DFT results

HfAs2 (Pnma) by derived from the RPA on formation and cohesion (on r²SCAN's orbitals) => heat of formation per weight by the RPA 0.707 kJ/g